Simulation summary

compound	space group	method	remark	result
4H-SiC, doped with 10^17.4 cm⁻³ Ga, grown at 1400 °C with anion share 1	-	HSE06 defect energies in mass action	an upper limit	log10 of the compensating charge per cm³ 12
CsLa₂H₂S₂	P3̄m1, trigonal	r2SCAN meta-GGA	-	volume 25.1 Å³ per atom